wurtzite GaN [P63mc], O on N's site next to a vacancy of Ga, charge -1, spin 1/2, about C1 symmetry, nucleus: Ga with 4 N at 1.95 to 1.96 Å, 3.49 Å from the atom with the most spin | HSE06 (remark: the isotropic part lacks core polarization) | gallium-69 hyperfine parameter along the principal axis of weakest coupling: -6.38 MHz | ⁶⁹Ga principal hyperfine coupling constant (second largest in magnitude): -7.61 MHz | principal value of A(⁶⁹Ga) with the greatest magnitude: -7.96 MHz
β-Ga2O3 [C2/m], complex of an O vacancy and a substitutional N impurity at the O site, charge +2, spin 1/2, on the O site with 4 Ga at a mean 2.01 Å and the O site with 3 Ga at a mean 1.87 Å, about C1 symmetry, nucleus: Ga with 6 O at 1.92 to 2.09 Å, 3.43 Å from the atom with the most spin | HSE06 (remark: the isotropic part lacks core polarization) | gallium-69 hyperfine parameter along the principal axis of weakest coupling: -5.36 MHz | ⁶⁹Ga principal hyperfine coupling constant (second largest in magnitude): -6.50 MHz | principal value of A(⁶⁹Ga) with the greatest magnitude: -6.51 MHz
zinc-blende AsGa [F-43m], Ga vacancy, charge -2, spin 1/2, about C3v symmetry, nucleus: Ga with 4 As at 2.45 to 2.46 Å, 4.73 Å from the atom with the most spin, mean of 3 alike | HSE06 (remark: sensitive to the k-mesh; the isotropic part lacks core polarization) | gallium-69 hyperfine parameter along the principal axis of weakest coupling: -11.2 MHz | ⁶⁹Ga principal hyperfine coupling constant (second largest in magnitude): -11.5 MHz | principal value of A(⁶⁹Ga) with the greatest magnitude: -12.0 MHz
InGaZnO4 [P2/m], Hf on In's site next to a vacancy of Zn, Ga and Zn ordered in rows, charge 0, spin 1/2, on the In site with 6 O at a mean 2.19 Å, about C1 symmetry, nucleus: Ga with 4 O at 1.84 to 1.88 Å, 2.42 Å from the atom with the most spin | HSE06 (remark: this charge is never the stable one; the isotropic part lacks core polarization) | gallium-69 hyperfine parameter along the principal axis of weakest coupling: -53.4 MHz | ⁶⁹Ga principal hyperfine coupling constant (second largest in magnitude): -55.8 MHz | principal value of A(⁶⁹Ga) with the greatest magnitude: -57.1 MHz